crystal, symmetry, case, theory, result
triclinic SnCd15Ge16N32, P1, "temperature: 300, carriers: holes, doping: 19", AMSET in r2SCAN, "p-type carrier mobility at 300 K computed with AMSET 4 cm²/(V s); S (AMSET, p = 10¹⁹ cm⁻³, T = 300 K) 471 μV/K; (S²σ)_max for hole doping (AMSET, T = 300 K) 13.5 μW/(cm K²)"
rock-salt CaSe, Fm-3m, "temperature: 300, carriers: holes, doping: 19", AMSET in r2SCAN with spin-orbit coupling, "p-type carrier mobility at 300 K computed with AMSET 25 cm²/(V s); S (AMSET, p = 10¹⁹ cm⁻³, T = 300 K) 277 μV/K; (S²σ)_max for hole doping (AMSET, T = 300 K) 13.9 μW/(cm K²)"
monoclinic Sc2AuAgO4, P2/m, "temperature: 300, carriers: holes, doping: 19", AMSET in r2SCAN, "p-type carrier mobility at 300 K computed with AMSET 86 cm²/(V s); S (AMSET, p = 10¹⁹ cm⁻³, T = 300 K) 237 μV/K"
tetragonal OsHf16Mg15N32, P-4m2, "temperature: 300, carriers: holes, doping: 19", AMSET in r2SCAN with spin-orbit coupling, "p-type carrier mobility at 300 K computed with AMSET 12 cm²/(V s); S (AMSET, p = 10¹⁹ cm⁻³, T = 300 K) 427 μV/K; (S²σ)_max for hole doping (AMSET, T = 300 K) 11.9 μW/(cm K²)"